First-principles data

Calculations on InGaZnO4 (R3m) with Sn on 25% of the Zn sites (3.1×10²¹ cm⁻³) (crystal with Ga and Zn in separate layers, periodic array of neutral dopants, at the undoped r2SCAN lattice, site symmetry m, no spin-orbit coupling) with TASK on r²SCAN geometries (remark: not checked against measurements; the host is distorted throughout the cell; another form is close in energy, and other methods may prefer it) yield a computed mean energy of the impurity band in the gap (above the valence band edge) of 2.59 eV, a computed bottom of the impurity band in the gap (above the valence band edge) of 1.72 eV, a computed top of the impurity band in the gap (above the valence band edge) of 2.88 eV, a filling of the impurity band in the gap of 100 %, a share on Sn of the impurity band in the gap of 31 % and a share on Sn's neighbors of the impurity band in the gap of 48 %.
Calculations on SnO2 (P42/mnm) with S on 1.04% of the O sites (5.7×10²⁰ cm⁻³) (periodic array of neutral dopants, at the undoped r2SCAN lattice, site symmetry m, no spin-orbit coupling) with r2SCAN meta-GGA (remark: not checked against measurements; another form is close in energy, and other methods may prefer it) yield a computed mean energy of the impurity band in the gap (above the valence band edge) of 0.39 eV, a computed bottom of the impurity band in the gap (above the valence band edge) of 0.38 eV, a computed top of the impurity band in the gap (above the valence band edge) of 0.41 eV, a filling of the impurity band in the gap of 100 %, a share on S of the impurity band in the gap of 47 % and a share on S's neighbors of the impurity band in the gap of 3 %.
Calculations on ZnO (hexagonal, P63mc) with 6.25% P occupancy on the Zn site (2.6×10²¹ cm⁻³) (periodic array of neutral dopants, at the undoped r2SCAN lattice, site symmetry m, no spin-orbit coupling) with TASK on r²SCAN geometries (remark: not checked against measurements) yield a computed mean energy of the impurity band in the gap (above the valence band edge) of 0.06 eV, a computed bottom of the impurity band in the gap (above the valence band edge) of -0.13 eV, a computed top of the impurity band in the gap (above the valence band edge) of 0.16 eV, a filling of the impurity band in the gap of 100 %, a share on P of the impurity band in the gap of 25 % and a share on P's neighbors of the impurity band in the gap of 45 %.
Calculations on Si3Ge (P-4m2) with Cd on 6.25% of the Ge sites (7.5×10²⁰ cm⁻³) (ordered alloy, periodic array of neutral dopants, at the undoped r2SCAN lattice, no spin-orbit coupling) with r2SCAN meta-GGA (remark: not checked against measurements; its carriers are neither clearly free nor bound; the valence band edge is ill-defined) yield a computed mean energy of the impurity band in the gap (above the valence band edge) of 0.12 eV, a computed bottom of the impurity band in the gap (above the valence band edge) of -0.16 eV, a computed top of the impurity band in the gap (above the valence band edge) of 0.33 eV, a filling of the impurity band in the gap of 25 %, a share on Cd of the impurity band in the gap of 14 % and a share on Cd's neighbors of the impurity band in the gap of 24 %.